DFT results

1. AlH(CH3)Cl surface species on an Al3Ti(110) slab with aluminum termination: r2SCAN+rVV10//rev-vdW-DF2 (remark: the same calculation in rev-vdW-DF2 missed its lab check; some starts fell apart, so it may be short-lived) adsorption energy ΔE_ads (exothermic negative) -1.97 eV, energy of formation from Al(s), CH4(g), HCl(g) and H2(g) -1.92 eV
2. zinc blende SiC, Pd diffusing interstitially, path: the lowest for long-range travel, charge 0: HSE06 (remark: a rival form or path lies close; not checked against measurements) lowest principal value of the elastic dipole difference, saddle point minus orientation-averaged ground state (positive = expansive) -8.6 eV, middle principal value of the elastic dipole difference between the transition state and the orientational average of the ground state, positive for expansion -1.5 eV, highest principal value of the activation elastic dipole tensor (saddle point minus orientation-averaged ground state, positive for expansion) 22.8 eV
3. P + Tc system (two neutral atoms in free space), lowest state identified, spin-unrestricted SCF: scalar-relativistic Hartree-Fock (remark: unlike r2SCAN's) difference between the numbers of majority- and minority-spin electrons at 1.5 Å 4, difference between the numbers of majority- and minority-spin electrons at 1.6 Å 4, difference between the numbers of majority- and minority-spin electrons at 1.8 Å 4
4. Rb + Hg system (two neutral atoms in free space), lowest-energy state found, with respect to the isolated atoms: scalar-relativistic ωB97M-V (remark: not checked against measurements) two-body interaction energy at 2.4 Å separation 2.334 eV, two-body interaction energy at 2.6 Å separation 1.290 eV, two-body interaction energy at 2.8 Å separation 0.682 eV, two-body interaction energy at 3 Å separation 0.333 eV, two-body interaction energy at 3.25 Å separation 0.104 eV, two-body interaction energy at 3.5 Å separation 0.003 eV
5. Br adsorbed on clean RuAl(110), coverage 12.0 nm⁻², removal of one surface atom as RuBr4(g), 1.00 nm² surface cell: r2SCAN+rVV10 (remark: not checked against measurements; a rebuilt layer, which a real surface needn't reach; an upper bound; r2SCAN+rVV10's magnetism here may be an artefact) energy cost of removal at the easiest site found, with any ligands abstracted from the surface 5.67 eV
6. alpha-quartz SiO2, O-site S, spin magnetic moments of 0 and 1 μB in charge states +2 and +1, respectively: r2SCAN (remark: it has rearranged away from the named sites; the same atoms are lower as another defect; one charge would lose its carrier to a band; this method missed its lab check) E(2+/+) - E_VBM -0.92 eV, E_CBM - E(2+/+) 7.53 eV
7. one iridium atom on free-standing graphene with a double vacancy whose 4 edge atoms are replaced by oxygen, saddle-point geometry for through-sheet diffusion: r2SCAN+rVV10 atom-to-midplane distance of the sheet 2.22 Å, Bader effective charge of Ir, positive for electron loss 0.01 e, Hirshfeld-partitioned spin magnetization on Ir 1.28 μ_B, M_tot 1 μ_B, minimum Ir–C distance 1.84 Å, energy cost of deforming the sheet 3.18 eV
8. Nb-substituted InGaZnO4 (R3m, 25% of the Ga sublattice, 3.1×10²¹ cm⁻³), layered Ga/Zn ordering, periodically repeated neutral impurities of C_s symmetry, r2SCAN lattice of the pure host crystal, spin-orbit coupling not included: HSE06 on r2SCAN geometries (remark: not checked against measurements; another form is close in energy, and other methods may prefer it; one dopant per cell can't show mixed charge states) ratio of free-electron concentration to dopant concentration 1
9. an isolated pair of neutral He and Bi atoms, lowest electronic state found, spin-unrestricted: scalar-relativistic r2SCAN ⟨S²⟩ value at R = 0.35 Å 0.76, ⟨S²⟩ value at R = 0.4 Å 0.76, ⟨S²⟩ value at R = 0.45 Å 0.76, ⟨S²⟩ value at R = 0.5 Å 0.76, ⟨S²⟩ value at R = 0.6 Å 0.76, ⟨S²⟩ value at R = 0.7 Å 0.76
10. Ta(110) (clean surface), surface Ta atom (bonded to H and 10 Ta; level with the adsorbate-free surface's top heavy atom; one of 2 alike) beside reacted HCl (split into Cl (on Ta) and H (on Ta)), surface concentration Γ = 0.81 nm⁻²: RPBE ΔSCF on r2SCAN+rVV10 geometries (remark: other products may be lower) Fermi-referenced Ta 4f7/2 XPS binding energy calibrated to a single measured peak 21.90 eV, Ta 4f7/2 core-level shift with respect to the substrate line 0.33 eV
11. gaseous (1,3-cyclohexadiene)(methylcyclopentadienyl)iridium (Ir(MeCp)(chd)), C atom (bonded to 2 H and 2 C; one of 2 alike), one molecule in free space: PBEsol ΔSCF on r2SCAN+rVV10 geometries (remark: its lab check passed, but lacked some of these elements) C 1s core ionization energy (vacuum-level reference, calibrated using one measured peak) 289.92 eV, E_B(C 1s) − E_B(C 1s of C bonded to 4 H in gas-phase CH4) -0.92 eV
12. reaction NiCp(NO)* + H* → Ni(NO)* + CpH* on Al/Ni-terminated NiAl(110): r2SCAN+rVV10//rev-vdW-DF2 (remark: the same calculation in rev-vdW-DF2 missed its lab check; the saddle is only one stage's, and another may be higher; DFT didn't follow the whole path) barrier height from the separately adsorbed reactants 2.49 eV
13. InGaZnO4 (amorphous), O atom (neighbours Ga at 1.84 Å (which has 5 O), In at 2.09 Å (5 O), In at 2.13 Å (6 O); 2.51 Å from the defect) at interstitial H (charge -1; as H on metal; nearest metals Ga at 1.8 Å, In at 2.0 Å, Ga at 2.9 Å, In at 2.9 Å and In at 3.0 Å): LAK on r2SCAN geometries (remark: such values missed their lab check; a learned potential made the glass; usually not the lowest form at this charge) C_Q(¹⁷O) 2.84 MHz, asymmetry parameter of the nuclear quadrupole interaction 0.86
14. gas-phase reaction AlF3 + H2O → AlF2(OH) + HF: CCSD(T)//PBE0-D3(BJ) (remark: not checked against measurements; the saddle lies below the separated products; the barrier from the reactants' complex may be much higher) one-step barrier height in enthalpy at 298 K with respect to the free reactants 15.8 kJ mol⁻¹
15. the reaction cyclo[C(CH2CH3)(SiI)CHCHCHCH]* → (EtCp)* + SiI* on Si-terminated CoSi2(111): optB88-vdW//rev-vdW-DF2 (remark: the same calculation in rev-vdW-DF2 missed its lab check) energy barrier for the surface reaction from the adsorbed initial state 0.85 eV
16. gas-phase reaction Hf(NMe2)3(OAc) → Hf(NMe2)3 + OAc: r2SCAN-D4//PBE0-D3(BJ) (remark: not checked against measurements; the functionals disagree widely) bond strength as the dissociation enthalpy at T = 298 K 524.7 kJ mol⁻¹
17. the gas-phase dissociation Rh(OMe) → Rh + OCH3: r2SCAN-D4//ωB97X-D3(BJ) (remark: not checked against measurements; a ground state's spin is unsure; an atom's spin-orbit lowering may be too small) bond dissociation energy at 0 K 2.52 eV
18. gas-phase dissociative ionization e⁻ + Hdmae → NMe2 + CH2CH2OH⁺ (rearranged) + 2 e⁻, parent molecule: 2-dimethylaminoethanol: r2SCAN-D4//ωB97X-D3(BJ) thermochemical threshold at 0 K 9.46 eV
19. transition state of the gas-phase reaction HN(CH3)2 + Si(NH2)(OSiH3)3 → NH3 + Si(OSiH3)3(N(CH3)2), singlet path; second reactant: a molecular model of an amino group on oxide; surface modeled: silicon oxynitride: ωB97X-D3(BJ) r_Si–N (forming bond) 1.87 Å, MBO(Si···N) for the bond being formed 0.81
20. elementary step CH3CH* + O* → CH3C* + OH* on Ni(111): harmonic transition-state theory on RPBE//rev-vdW-DF2 log10 of the forward rate constant in s⁻¹ at 200 °C, per site at unit coverages 2.5, log10 of the forward rate constant in s⁻¹ at 300 °C, per site at unit coverages 4.5, log10 of the forward rate constant in s⁻¹ at 400 °C, per site at unit coverages 5.8, 300 °C reverse rate constant per site at unit coverages, log10(k/s⁻¹) 0.6
21. interstitial O2 in a-Ga2O3, cavity-adjacent position occupied in the 0 charge state by spin-triplet O2, both O atoms uncoordinated by metal: r2SCAN (remark: a learned potential made the glass; not checked against measurements, and a related check on crystals missed; one site in one model; in a larger cell the conduction band may take its electrons) effective electron correlation energy (U) -1.65 eV
22. gas-phase ion-pair dissociation e⁻ + GaH2F → GaHF⁺ + H⁻ + e⁻: ωB97M-V//ωB97X-D3(BJ) (remark: not checked against measurements) thermochemical threshold at 0 K 10.46 eV
23. an isolated pair of neutral Sc and Nb atoms, lowest electronic state found, classical scattering by the repulsive part of the potential, by centre-of-mass energy: scalar-relativistic LDA (remark: not checked against measurements) diffusion cross-section Q⁽¹⁾ at E = 100 eV 3.83 Å², diffusion cross-section Q⁽¹⁾ at E = 300 eV 2.41 Å², diffusion cross-section Q⁽¹⁾ at E = 1000 eV 1.30 Å², diffusion cross-section Q⁽¹⁾ at E = 3000 eV 0.640 Å²
24. wurtzite Al0.67Sc0.33N co-doped with Ca (8.33% of cation sites) and Hf (8.33% of cation sites), fully relaxed, single Al24Sc16Hf4Ca4N48 SQS, single domain: LDA (remark: not checked against measurements) piezoelectric stress coefficient e31 -0.99 C m⁻², piezoelectric stress coefficient e15 -0.15 C m⁻², piezoelectric stress constant e31,f of a clamped thin film -7.10 C m⁻²
25. bare W(110) slab, inhibitor layer of iodoethane (bound by EtI → C2H4* + I* + ½ H2), 1.48 nm² supercell: RPBE//r2SCAN+rVV10 (remark: r2SCAN+rVV10 missed its lab check on layers' densities and losses; the first product reacted further) saturation packing density, limited by available sites or by a loss of over 1.7 eV in energy gain relative to the first molecule 2.7 molecules per nm²
26. bare cubic TaN(100), distorted, etch step *NH + HCl(g) → Cl (on 1 Ta) + *NH-H (HCl splitting its H-Cl bond; once the site has reacted with 1 HCl), 1.54 nm² cell: r2SCAN+rVV10 (remark: the ideal slab's distortion is peculiar to this cell) ΔZPE of activation from the adsorbed state -0.07 eV, zero-point vibrational energy correction to the TS energy, with separated reactants as the zero of energy -0.02 eV, ΔZPE of adsorption before reaction 0.04 eV, zero-point energy correction to the reaction energy, from separated reactants to product 0.19 eV
27. SiCl3I* → SiCl3* + I* on Si-terminated C54-TiSi2(111) (8.8 preadsorbed Si/nm²), surface cell area 1.36 nm²: rev-vdW-DF2 (remark: not checked against measurements) surface reaction energy ΔE, each adsorbate in its own cell -0.81 eV
28. gas-phase reaction Si(CH2Ph)F3 → SiF3 + CH2Ph: ωB97M-V//PBE0-D3(BJ) bond strength as the dissociation enthalpy at T = 298 K 372.5 kJ mol⁻¹, ΔG_r at 298 K and 1 bar 319 kJ mol⁻¹, ΔG_r at 500 K and 1 bar 281 kJ mol⁻¹, ΔG_r at 700 K and 1 bar 242 kJ mol⁻¹
29. the gas-phase dissociative electron attachment e⁻ + ZnCl2(CO) → ZnCl(CO)⁻ + Cl: ωB97M-V//ωB97X-D3(BJ) (remark: not checked against measurements) thermochemical threshold at 0 K 2.30 eV
30. a-InGaZnO (In:Ga:Zn = 3:1:2), Zn atom (bonded to 4 O; 3.61 Å from the defect) at interstitial H (charge -1; as H on metal; nearest metals Zn at 1.7 Å, In at 2.0 Å, Ga at 2.9 Å, Zn at 2.9 Å and Zn at 3.2 Å): LAK on r2SCAN geometries (remark: such values missed their lab check; a learned potential made the glass; usually not the lowest form at this charge) electric quadrupole interaction constant C_Q(⁶⁷Zn) -25.7 MHz
31. Cu in Fm-3m, cubic, freestanding nanowire (growth direction [110], diameter 1.57 nm), periodic cell containing 43 atoms: r2SCAN (remark: not checked against measurements) per-atom excess energy E_exc vs. bulk (0 K) 0.315 eV/atom, surface excess energy based on nominal area at 0 K 1.74 J/m2
32. gaseous TiMeCl2⁻, triplet, anion of: dichloro(methyl)titanium: r2SCAN-D4//ωB97X-D3(BJ) (remark: the singlet is spin-contaminated, so the true gap is probably about twice this) ΔE(triplet → singlet) excluding zero-point energy 0.22 eV